{"formula": "the gas-phase dissociative ionization e⁻ + Ag(PH3) → Ag + PH3⁺ + 2 e⁻", "xc": "ωB97M-V//ωB97X-D3(BJ)", "remark": "not checked against measurements", "thermodynamic energy threshold E_thr at 0 K [eV]": 10.01}
{"formula": "α-cristobalite SiO2(101) with 4.9 Q³ silanols/nm²", "case": "C atom (in a molecule with no bond to the surface; bonded to 2 H, N and C; one of 4 alike) of intact adsorbed Hf(NEtMe)4, coverage 0.61 per nm²", "xc": "PBEsol ΔSCF on r²SCAN+rVV10 geometries", "remark": "its lab check passed, but had no case like this; at best metastable, as a reacted form is lower", "BE(C 1s) relative to E_vac of the surface prior to adsorption (single-line experimental calibration) [eV]": 290.90}
{"formula": "an O vacancy near the interface of monoclinic HfO2(001) on amorphous SiO2", "case": "3.4 Å into the amorphous SiO2 from interface 1, at a site bonded to 2 Si", "xc": "r2SCAN", "remark": "one site in one model; a metastable level in HSE06; the same calculation in HSE06 missed its lab check", "trap energy above the monoclinic HfO2 valence band, +2/+1 transition [eV]": 1.81, "trap energy above the monoclinic HfO2 valence band, +1/0 transition [eV]": 1.34}
{"formula": "(111) face of silicon with one hydrogen atom chemisorbed on each outermost atom", "case": "band of the wag of CH2 bonded to C and N (3 modes per cell) at the reacting site after the step Si-H* + Hf(NEtMe)4 → Si-Hf(NEtMe)3* + HNEtMe, 1.2 nm² cell", "xc": "r²SCAN+rVV10", "remark": "not checked against measurements; this method's intensities are noisy on Si and Ge, and weak ones by twofold or more; the product may have lower forms", "out-of-plane IR intensity per cell [km/mol]": 2.9}
{"formula": "N2H4* → NH2NH* + H* on Mo(110) precovered with 2.7 CH2CHCH2/nm²", "case": "1.12 nm² cell", "xc": "rev-vdW-DF2", "TS N···H distance (bond cleavage) [Å]": 1.40, "modulus of the imaginary harmonic frequency of the transition structure on a rigid slab [cm-1]": 1341, "net atomic Bader charges summed over the adsorbate in the transition state [e]": -0.43, "zero-point vibrational energy correction to the forward reaction barrier [eV]": -0.22}
{"formula": "the gas-phase dissociation AlClI → AlCl + I", "xc": "r²SCAN-D4//ωB97X-D3(BJ)", "remark": "not checked against measurements", "bond dissociation energy at 0 K [eV]": 1.91}
{"formula": "amorphous silicon oxycarbide with 9% C and no H (modelled as Si42C10O64)", "case": "reaction Si-C + H2 → Si-H + H-C of one molecule with one Si-C bond, mean over 3 typical bonds", "xc": "rev-vdW-DF2 on r²SCAN+rVV10 geometries", "remark": "the same calculation in r2SCAN+rVV10 missed its lab check on reaction energies; the glass is a bond-switching model", "energy of the product minus that of the free molecule plus the empty glass [eV]": 1.21}
{"formula": "NH2/NH-terminated amorphous Si3N4 (4.3 NH2/nm², 4.3 NH/nm²)", "case": "reaction N-H* + Si3H8 → N-SiH(SiH3)2* + H2, 1.16 nm² cell, gas at 10 Pa", "xc": "transition-state theory on optB88-vdW//r²SCAN+rVV10", "remark": "r2SCAN+rVV10 missed its lab check on sticking probabilities; a higher saddle may lie on the way; a lower path may exist; its edge-sharing tetrahedra may be unusually reactive; one patch of a glass that a learned potential made; the slab has a lower form; with estimated vibrations", "log10 of the rate constant from the adsorbed state in s⁻¹ at 250 °C": -2.1}
{"formula": "elementary step Ru(CH2CHCHCH2)(CO)3* + O* → Ru(CH2CHCHCH2)(CO)2* + CO2* on Ru(0001)", "xc": "RPBE//rev-vdW-DF2", "remark": "this method puts whole depositions too far uphill", "reaction energy with each species adsorbed separately [eV]": 1.13}
{"formula": "the aqueous cleavage of the Hf-O bond of Hf(OH)2F-OHf(OH)3 (a cluster model of HfO2) by OH⁻", "case": "3 further explicit waters, etchant at 1 mol/L, hydrolysis", "xc": "ωB97M-V/SMD//B3LYP-D4", "remark": "this method missed its lab check; the metal has fewer neighbors than in many solids, so may react far more easily than its film; the metal may hold too few waters; ωB97M-V's barriers on metals are below measured ones; forms with a further bridge, which can be much lower, were left out", "gas-phase electronic contribution to the activation free energy at 25 °C [kJ/mol]": 59.2, "solvation contribution to the Gibbs free energy of activation (implicit solvent, 25 °C) [kJ/mol]": -5.7, "ΔZPE‡ at 25 °C [kJ/mol]": 1.8, "thermal enthalpy term in the activation free energy at 25 °C [kJ/mol]": -2.5, "entropic component of the activation free energy (−TΔS, 25 °C) [kJ/mol]": 3.9}
{"formula": "a-GaZnO (Ga:Zn = 1:5)", "case": "Zn atom (bonded to 4 O; 3.33 Å from the defect) at interstitial H (charge -1; as H on metal; nearest metals Zn at 1.7 Å, Zn at 1.8 Å, Zn at 2.6 Å, Zn at 3.3 Å and Zn at 3.3 Å)", "xc": "r2SCAN", "remark": "such values missed their lab check; a learned potential made the glass; usually not the lowest form at this charge", "⁶⁷Zn quadrupole coupling constant (C_Q) [MHz]": -19.3, "asymmetry parameter of the nuclear quadrupole interaction": 0.45}
{"formula": "the reaction SiH2OCH(CH2N(CH3)2)(CH3)* → dmap* + SiH2* on Cu(111)", "case": "dmap: 1-dimethylamino-2-propoxide", "xc": "rev-vdW-DF2", "remark": "this method missed its lab check", "forward activation barrier from the adsorbed reactant [eV]": 1.10}
{"formula": "TaP", "sg": "I41md", "case": "free-standing 0.78 nm diameter [100] nanowire, 10 atoms per repeat, as Ta5P5", "xc": "r2SCAN", "remark": "not checked against measurements", "formation energy per atom relative to the parent bulk crystal at 0 K [eV per atom]": 1.093, "excess energy normalized by the nominal surface area at 0 K [J m-2]": 2.16}
{"formula": "rock salt AlN with Ca on 12.5% of the cation sites and Si on 12.5% of the cation sites", "case": "stress-free, one quasi-random Al36Ca6Si6N48 cell", "xc": "r²SCAN+rVV10", "volume per cation site [Å³]": 17.76}
{"formula": "InGaZnO4", "sg": "#10", "case": "Li_Zn, Ga and Zn ordered in rows, charge 0, spin 1/2, about C1 symmetry, nucleus: Ga with 5 O at 1.87 to 2.12 Å, 1.91 Å from the atom with the most spin", "xc": "DD-PBE0 on HSE06 geometries", "spin density integrated over the atom's Voronoi cell [electrons]": -0.011}
{"formula": "amorphous In-Ga-Zn-O (In:Ga:Zn = 10:1:1)", "case": "In atom (bonded to 5 O and 1 H; to 5 O without the defect; 1.99 Å from the defect) at an O vacancy holding one H (charge -1; as H on metal; the missing O was bonded to 4 In; nearest metals In at 2.2 Å, In at 2.4 Å, In at 2.5 Å, In at 2.6 Å and In at 2.6 Å)", "xc": "r2SCAN", "remark": "not checked against measurements; a learned potential made the glass; it may ionize in a larger cell; metals trap two of the electrons, and in HSE06 such forms are almost never as stable as charge +1; without the cell's charged background, about 0.2 eV higher per unit of positive charge; with the core hole its sign may differ", "initial-state ΔBE(In 1s) vs. the In mean in the defect-free film [eV]": 0.19, "initial-state In 1s core-level binding energy shift relative to the same atom in the defect-free structure [eV]": 0.39}
{"formula": "wurtzite Ga0.75Sc0.25N with Y on 8.33% of the cation sites", "case": "stress-free, one quasi-random Ga32Sc12Y4N48 cell, lowest unconstrained path found for polarization reversal in 48 formula units", "xc": "LDA", "remark": "not checked against measurements", "energy barrier for polarization reversal [meV per formula unit]": 76.7}
{"formula": "bare Cu(111) vs. a-Al2O3 (7.2 OH/nm²)", "case": "initial uptake of HfCl4 after the inhibitor 3-hexyne (100 Pa; a full layer wherever it stays), precursor at 10 Pa", "xc": "transition-state theory on r²SCAN+rVV10 (no better than guessing on published processes)", "remark": "this method missed its lab check on sticking probabilities; first steps on ideal surfaces, not a film's selectivity; one patch of a glass that a learned potential made; the limits are for a further step that takes 1 s or no time; the slab has a lower form; this approach missed its lab check on selectivity; uptake on Al2O3 may be too high; uptake on Cu(111) is rough", "lower limit of log10 r_uptake(Cu(111)) − log10 r_uptake(Al2O3) at 250 °C": -10.5, "lower limit of log10 r_uptake(Cu(111)) − log10 r_uptake(Al2O3) at 350 °C": -11.3, "maximum log10 ratio of uptake rates, Cu(111) over Al2O3, at 250 °C (upper bound)": -0.1, "maximum log10 ratio of uptake rates, Cu(111) over Al2O3, at 350 °C (upper bound)": -0.3}
{"formula": "GaN (wurtzite), O content 12.5% of anion sites, compensating cation vacancies 4.17% of cation sites", "case": "stress-free, Ga46N42O6 cell", "xc": "LDA", "remark": "not checked against measurements", "clamped static relative permittivity perpendicular to the c axis": 9.38, "static dielectric constant along c at fixed strain": 10.64}
{"formula": "Sr–Tc pair (neutral atoms, isolated)", "case": "lowest electronic state found, head-on collision, by centre-of-mass energy", "xc": "scalar-relativistic Hartree-Fock", "remark": "not checked against measurements", "closest-approach distance at 3 eV [Å]": 2.255, "closest-approach distance at 10 eV [Å]": 1.756, "closest-approach distance at 30 eV [Å]": 1.450, "closest-approach distance at 100 eV [Å]": 1.157, "closest-approach distance at 300 eV [Å]": 0.912, "closest-approach distance at 1000 eV [Å]": 0.657}
{"formula": "gas-phase reaction [Ga(SH)3]2 → 2 Ga(SH)3", "xc": "PBE0-D3(BJ)", "remark": "not checked against measurements", "enthalpy change of dissociation at 298 K [kJ/mol]": 100.2, "entropy of reaction at 298 K and 1 bar [J/(mol K)]": 170}
{"formula": "an isolated pair of neutral Cl and La atoms", "case": "lowest electronic state found, positive if the La end is positive", "xc": "scalar-relativistic r²SCAN", "μ(R = 1.2 Å) [D]": 3.29, "μ(R = 1.3 Å) [D]": 1.47, "μ(R = 1.4 Å) [D]": -2.15, "μ(R = 1.5 Å) [D]": -1.20, "μ(R = 1.6 Å) [D]": -0.37, "μ(R = 1.8 Å) [D]": -0.09}
{"formula": "hydrogenated a-SiCN containing 39 atom % H (Si36N22C28H54 supercell)", "case": "reaction Si-N + H2 → Si-H + H-N of one molecule with one Si-N bond, at one 1.78 Å bond picked as typical, with the attacked Si bonded to 3 N and 1 C, and the leaving N to 3 Si at angles of 120° and 125° to the bond", "xc": "transition-state theory on r²SCAN+rVV10", "remark": "not checked against measurements; the glass is a bond-switching model; other bonds change too; may be several orders of magnitude too high; the highest of 3 saddles; a higher saddle may lie on the way; no tunnelling or back reaction", "log10 of the rate constant in s⁻¹ from the pre-reaction complex at 25 °C": -28.7, "log10 of the number of reactions per bond per second at 25 °C when equilibrated with the gas at 1 bar": -33.1}
{"formula": "gaseous RhHCl3I", "xc": "r²SCAN-D4//ωB97X-D3(BJ)", "remark": "the singlet is spin-contaminated, so the true gap may be twice this; a species has a lower, rearranged form", "ΔEST (singlet minus triplet) [kJ/mol]": 3.7}
{"formula": "Ne–Zr pair (neutral atoms, isolated)", "case": "lowest electronic state found, relative to the separate atoms", "xc": "scalar-relativistic CCSD(T)", "remark": "not checked against measurements", "interaction energy at a separation of 0.7 Å [eV]": 271.3, "interaction energy at a separation of 0.8 Å [eV]": 162.4, "interaction energy at a separation of 1.1 Å [eV]": 44.75, "interaction energy at a separation of 1.2 Å [eV]": 29.99, "interaction energy at a separation of 1.3 Å [eV]": 19.95, "interaction energy at a separation of 1.4 Å [eV]": 13.19}
{"formula": "Mg-doped anatase TiO2 (1 Mg substituting for Ti and 1 interstitial Mg per 16 formula units)", "case": "lowest arrangement found, stress-free", "xc": "LDA", "remark": "the same calculation in r2SCAN+rVV10 missed its lab check; the rutile cell can't hold a distortion that may lower it; these methods wrongly put other TiO2 phases below rutile", "E − E_rutile [meV per formula unit]": -23.6}
{"formula": "the gas-phase reaction SnCl3(NHEt) → SnCl3(NH2) + C2H4", "xc": "CCSD(T)//PBE0-D3(BJ)", "remark": "not checked against measurements", "one-step activation enthalpy at 298 K [kJ/mol]": 277.5}
{"formula": "α-MoSi2", "sg": "I4/mmm", "case": "Mo on Si's site", "xc": "PBEsol", "remark": "not checked against measurements", "ΔE^f (hydrostatic, ΔV/V0 = -1.5%) [meV]": 134, "ΔE^f (hydrostatic, ΔV/V0 = +1.5%) [meV]": -129, "ΔEf at -2% biaxial strain in the (001) plane [meV]": 178, "ΔEf at +2% biaxial strain in the (001) plane [meV]": -263, "change in defect formation energy at -1% strain under uniaxial stress along [100] [meV]": 20, "change in defect formation energy at +1% strain under uniaxial stress along [100] [meV]": -67}
{"formula": "Al3V", "sg": "I4/mmm", "case": "randomly placed Al atoms on V sites, D022 structure, 6.2 per 100 lattice sites, or 25% of the V sites, atoms at rest, averaged over directions", "xc": "PBEsol + Kubo-Greenwood", "remark": "not checked against measurements; unreliable and perhaps mostly an artifact, as the method gives even the perfect crystal a sizable resistivity; the host has few or slow carriers, so it may be off severalfold", "residual resistivity ρ0 [μΩ·cm]": 235, "ρ_res/c (c = defect concentration) [μΩ cm per % of sites]": 38}
{"formula": "AlN", "sg": "P63mc", "case": "wurtzite structure, in shear on (10-11) along [-12-10], other stresses relaxed", "xc": "r2SCAN", "lowest Christoffel eigenvalue ρv² over all propagation directions at 24.5% shear strain [GPa]": 8.9}
{"formula": "TiN", "sg": "#225", "case": "substrate-free layer, 0.64 nm thick, parallel to the (100) plane, 3 atomic layers, 300 K, current along [011]", "xc": "PBEsol on rescaled r²SCAN geometries", "remark": "not checked against measurements", "ballistic conductance per unit width at E − EF = -0.2 eV [G₀/nm]": 9.24, "ballistic conductance per unit width at E − EF = -0.1 eV [G₀/nm]": 9.59, "ballistic conductance per unit width at E − EF = +0.1 eV [G₀/nm]": 10.0, "ballistic conductance per unit width at E − EF = +0.2 eV [G₀/nm]": 10.3}
{"formula": "gas-phase dissociation GeH3(iBu)⁺ → GeH2(iBu) + H⁺", "xc": "ωB97M-V//ωB97X-D3(BJ)", "remark": "not checked against measurements", "dissociation energy at 0 K [eV]": 7.78}